DFT results

crystal, symmetry, system, theory, result
AlGaB3N2P3, "Cm, monoclinic", -, LDA, density of states within about 0.4 eV of the Fermi energy 0.125 states/eV per atom
MnFe2Pt4Ni5, P4mm, "Au substituting for Ni (next to 4 Fe, 4 Ni and 4 Pt), 20% Au", r2SCAN+rVV10, density of states within about 0.4 eV of the Fermi energy 0.615 states/eV per atom; spin polarization near the Fermi level -46.46 %; net spin magnetisation per cell 15.16 μ_B; highest spin magnetic moment among all atomic sites 3.830 μ_B
Si2CGe, "R3m, rhombohedral", -, GFN1-xTB (tight binding), density of states within about 0.4 eV of the Fermi energy 0.116 states/eV per atom
Ga2SbBi, "R3m, rhombohedral", -, optB86b-vdW, density of states within about 0.4 eV of the Fermi energy 0.103 states/eV per atom
Pt2Bi3, "P6_3/mmc, hexagonal", "Pb at the Bi position (Pb(Bi)) (4-fold site), 16.7% Pb doping", r²SCAN, density of states within about 0.4 eV of the Fermi energy 0.482 states/eV per atom
NiCo2S4, I41/amd, "neutral S vacancy, 28-atom cell", PBEsol, density of states within about 0.4 eV of the Fermi energy 0.647 states/eV per atom
GeSi6C6Sn, "Cm, monoclinic", "neutral Si vacancy (V(Si)) (site 3 of 6), simulation box of 42 atoms", revPBE, density of states within about 0.4 eV of the Fermi energy 0.199 states/eV per atom
CsCd4As3, "R-3m, rhombohedral", "neutral Cd vacancy (V(Cd)) (4-fold site), simulation box of 32 atoms", r2SCAN+SOC, density of states within about 0.4 eV of the Fermi energy 0.321 states/eV per atom
GeSiCSn, R3m, "neutral Ge-on-Si antisite, under -2% of biaxial strain in the (0001) plane (on the ordered crystal's own axes), 28-atom cell", optB88-vdW, density of states within about 0.4 eV of the Fermi energy 0.053 states/eV per atom
MoRu3, "P6_3/mmc, hexagonal", -, r2SCAN+SOC, density of states within about 0.4 eV of the Fermi energy 0.908 states/eV per atom
WMoN2, "P-3m1, trigonal", "Nb at the W position (Nb(W)), substitution level 1/9", PBEsol, density of states within about 0.4 eV of the Fermi energy 0.442 states/eV per atom
Ni7Sn4, "P-6m2, hexagonal", "neutral Ni antisite on the Sn site (Ni(Sn)) (11-fold site), simulation box of 33 atoms", r²SCAN, density of states within about 0.4 eV of the Fermi energy 0.651 states/eV per atom; spin polarization near the Fermi level -12.87 %